Simulation summary

Compound  Space group  Functional  Result
NaPb$_2$CrCl$_8$  P2/m  r2SCAN+U+rVV10 shifted to the HSE06 gap  absorption threshold for vertical transitions at α = 1 μm⁻¹ 3.21 eV; calculated absorption onset relative to the band gap 0.23 eV; absorption threshold for vertical transitions at α = 10 μm⁻¹ 3.39 eV; optical absorption coefficient for vertical transitions at a wavelength of 589 nm 0.00 per μm; ideal PCE at 0.5 μm absorber thickness (direct transitions only) 2.9 %
HgWO$_3$F$_2$  P2$_1$/m  r²SCAN  shortest W–O bond length 1.78 Å; shortest W–F bond length 2.00 Å; shortest Hg–O bond length 2.02 Å
Y$_3$Mg$_3$Ir$_2$Pt  P$\bar{6}$2m  r²SCAN  density of states at the Fermi energy 0.59 per eV per atom
CsAgO$_2$  Cmcm  r²SCAN  conduction-band effective mass 2.30 m0
Ti$_6$ZnBi  P$\bar{6}$m2  r²SCAN  ε$_2$^inter(0.5 eV) 70; ε$_2$^inter(0.75 eV) 56; ε$_2$^inter(1 eV) 46; ε$_2$^inter(1.25 eV) 34; ε$_2$^inter(1.5 eV) 27; ε$_2$^inter(2 eV) 21
Ag4NiTeO6  P-1  r2SCAN+U  conduction-band density-of-states effective mass 0.30 m0; effective DOS N$_c$ (T = 300 K) 4.2e+18 cm⁻³; splitting between the lowest CB and the next like-spin CB 1.91 eV; spin splitting between the conduction band edges 0.04 eV; hole eff. mass 2.9 m0; hole DOS effective mass 4.2 m0
Sc$_3$InO  Pmmm  r²SCAN  bulk modulus B$_0$ 95 GPa
Rh$_7$In  Fm$\bar{3}$m  r²SCAN  bulk modulus B$_0$ 248 GPa
BaCdS$_2$  Pnma  r2SCAN+rVV10  conduction-band effective mass 0.35 m0
CaRuIr$_2$Ga$_4$  R$\bar{3}$m  r²SCAN  4p-projected electron count per Ga site in the occupied bands 2.2; centroid of the occupied Ga 4p PDOS (E$_F$ = 0) -3.60 eV
LiRhAl$_2$  Fm$\bar{3}$m  r²SCAN  bulk modulus B$_0$ 130 GPa
LiZrP  I4/mmm  r²SCAN  density of states at the Fermi energy 0.40 per eV per atom